With GGA-PBEsol, we obtain for LiHTe(1 1 0) (space group Pmc21, No. 26) (3.7 Å film) an ionisation energy of 5.29 eV.